{"compound": "Sn3Ge", "space_group": "P-4m2", "system": "-2.4% isotropic strain within the (001) plane", "method": "GFN1-xTB (tight binding)", "remark": "without LO-TO splitting", "highest-frequency Γ mode without LO–TO splitting [cm^-1]": 229}
{"compound": "Pt3CoGeSi3", "space_group": "Pm", "system": "-1.5% isotropic strain within the (001) plane", "method": "PBEsol", "average volume per atom [Å3/atom]": 14.1}
{"compound": "K2SbNbO6", "space_group": "Fm-3m", "method": "PBE", "enthalpy of formation [eV atom⁻¹]": -2.06}
{"compound": "ZrNb7", "space_group": "P2/m", "system": "-1.5% isotropic strain within the (100) plane", "method": "PBEsol", "electronic density of states near the Fermi level (within about 0.2 eV) [states/eV per atom]": 1.514, "⟨σ∥⟩ (tension positive) [GPa]": -2.061}
{"compound": "spinel CuCrTiS4", "space_group": "Imma", "system": "ε_biax = +1% in the (100) plane, all other strains zero", "method": "LDA", "electronic density of states near the Fermi level (within about 0.4 eV) [states/eV per atom]": 0.328, "spin polarisation in the vicinity of the Fermi level [%]": 37.71, "maximum local spin moment [μ_B]": 3.099}
{"compound": "Sn3GeO4", "space_group": "C2/m", "method": "rev-vdW-DF2", "minimum first-shell distance around Ge [Å]": 1.977, "maximum first-shell Ge–neighbour separation r_max [Å]": 1.977}
{"compound": "titanium orthosilicate", "space_group": "Cmmm", "system": "+1% isotropic strain within the (010) plane", "method": "PET-MAD-S 1.6 (machine-learned potential)", "strain energy Es [meV atom⁻¹]": 4.342, "⟨σ∥⟩ (tension positive) [GPa]": 7.519}
{"compound": "PtAu", "space_group": "R-3m", "method": "PBE", "mass per unit volume [g/cm3]": 19.53, "average nearest-neighbor distance [Å]": 2.848, "unit-cell edge length a [Å]": 2.848, "c [Å]": 14.24, "shortest distance between gold and a neighbouring atom [Å]": 2.848}
{"compound": "PbZrTe3", "space_group": "R3m", "method": "rev-vdW-DF2", "unit-cell edge length a [Å]": 4.096, "c [Å]": 33.29, "mass per unit volume [g/cm3]": 7.017, "average nearest-neighbor distance [Å]": 2.949}
{"compound": "aluminium tantalate", "space_group": "Pc", "system": "constrained to the ScTaO4 lattice", "method": "LDA", "average nearest-neighbor distance [Å]": 1.922, "average Al-site bond length (7 nearest neighbors) [Å]": 2.118}
{"compound": "AlB5N6", "space_group": "P-6m2", "method": "PBE+D3(BJ)", "theoretical smallest valence-to-conduction band gap at the same k-point [eV]": 2.619}
{"compound": "diiron silicide", "space_group": "P-3m1", "method": "PBEsol", "remark": "doubtful: it includes the strain energy of another functional's geometry", "enthalpy of formation [eV atom⁻¹]": -0.46, "measured": "Fe2Si (phase not stated): formation enthalpy -77.9 kJ/mol"}
{"compound": "Sn2GeTe3", "space_group": "P-3m1", "method": "MACE-MPA-0 (machine-learned potential)", "average volume per atom [Å3/atom]": 30.7}
{"compound": "LaBiS3", "space_group": "P3m1", "method": "PBE", "bulk modulus K [GPa]": 54}
{"compound": "bismuth tribromide", "space_group": "P6322", "system": "-1.5% isotropic strain within the (0001) plane", "method": "PET-OMat-S+D3(BJ) (machine-learned potential)", "strain energy Es [meV atom⁻¹]": 1.669, "⟨σ∥⟩ (tension positive) [GPa]": -0.541}
{"compound": "In2GaAlSbAs3", "space_group": "Cm", "method": "PBEsol", "enthalpy of formation [eV atom⁻¹]": -0.18}
{"compound": "PbZn5S6", "space_group": "P3m1", "method": "PBEsol", "average volume per atom [Å3/atom]": 21.0}
{"compound": "ScPbPBr2", "space_group": "P-6m2", "method": "HSEsol", "theoretical VBM–CBM gap [eV]": 1.63}
{"compound": "LiCuTi4S8", "space_group": "F-43m", "system": "+2% strain applied along the [111] axis", "method": "r²SCAN", "strain energy Es [meV atom⁻¹]": 2.289, "stress along the uniaxial loading direction (positive for tension) [GPa]": 2.051}
{"compound": "Ta3NbN4O4", "space_group": "Cm", "system": "+3% biaxial strain in the (001) plane, other dimensions held", "method": "MACE-MPA-0 (machine-learned potential)", "strain energy Es [meV atom⁻¹]": 33.78, "⟨σ∥⟩ (tension positive) [GPa]": 12.28}
{"compound": "Hf2ZrTiS8", "space_group": "P2/m", "method": "PBE", "remark": "doubtful", "electron band mass [m₀]": 0.58}
{"compound": "LaAg2Al3", "space_group": "P6/mmm", "method": "MACE-MPA-0 (machine-learned potential)", "elastic constant C44 [GPa]": 49.35, "Poisson's ratio (Voigt–Reuss–Hill average)": 0.279, "longitudinal acoustic velocity (polycrystalline average) [km/s]": 4.864, "speed of sound (shear waves, polycrystal) [km/s]": 2.695, "Debye temperature derived from elastic moduli [K]": 329.0}
{"compound": "Sc2H3Br3", "space_group": "R32", "method": "vdW-DF-cx", "electron band mass [m₀]": 0.83}
{"compound": "Sn5C3Ge2", "space_group": "R3m", "method": "PBEsol", "enthalpy of formation [eV atom⁻¹]": 0.64}